{"compound": "Cl-adsorbed Cu(100) (θ = 15.8 Cl/nm², initially adsorbate-free surface)", "system": "1.01 nm² cell", "method": "r2SCAN+rVV10", "remark": "a rebuilt layer, which a real surface needn't reach", "number of cleaved back bonds in the supercell": 43}
{"compound": "H-adsorbed Ru(0001) (θ = 1.3 H/nm², initially adsorbate-free surface)", "system": "0.76 nm² cell", "method": "r2SCAN+rVV10", "number of cleaved back bonds in the supercell": 0.0}
{"compound": "H-adsorbed Ir(111) (θ = 7.9 H/nm², initially adsorbate-free surface)", "system": "0.76 nm² cell", "method": "r2SCAN+rVV10", "number of cleaved back bonds in the supercell": 0.0}
{"compound": "initially bare Si0.5Ge0.5(100), with buckled dimers (p(2×2)), after adsorbing 6.5 HCl per nm²", "system": "1.23 nm² cell", "method": "r2SCAN+rVV10", "remark": "a rebuilt layer, which a real surface needn't reach; one random arrangement of the alloy", "number of cleaved back bonds in the supercell": 7}